DFT results

## dried a-SiO2 with strained, exposed Si atoms and 1.4 free OH groups per nm², surface Si atom (bonded to 3 O, and to O of the adsorbate; 1.3 Å below the adsorbate-free surface's top heavy atom) beside reacted CO2 (inserted into a surface Si-O bond), coverage 0.69 per nm²
r²SCAN+rVV10 results
remark: one small patch, and a learned potential made the glass; the surface is metastable, as it has a lower form; other products may be lower
minimum Si–O bond length: 1.59 angstrom
largest bonded Si–O distance: 1.64 angstrom
Si(surface)-O(adsorbate) bond distance: 1.66 angstrom

## H–Si(100)(2×1) with one Si–H bond per dimer atom, Si atom (in C5H13O2Si; bonded to 2 O and C, and to Si of the surface) of the adsorbed product of the step Si-H* + Si(nPr)(OMe)3 → Si-Si(nPr)(OMe)2* + MeOH, coverage 0.85 per nm²
r²SCAN+rVV10 results
remark: the product may have lower forms
minimum Si–O bond length: 1.64 angstrom
largest bonded Si–O distance: 1.65 angstrom
Si-C bond distance: 1.86 angstrom
length of the Si–Si bond to the surface: 2.36 angstrom
vertical offset Δz from the highest non-H atom of the pre-adsorption surface: 2.2 angstrom

## O(2×2)/Ru(0001) surface with hcp-site O at 1/4 ML coverage, Si atom (bonded to 4 O) of intact adsorbed Si(OEt)4, coverage 0.99 per nm²
r²SCAN+rVV10 results
minimum Si–O bond length: 1.61 angstrom
largest bonded Si–O distance: 1.66 angstrom
vertical offset Δz from the highest non-H atom of the pre-adsorption surface: 2.2 angstrom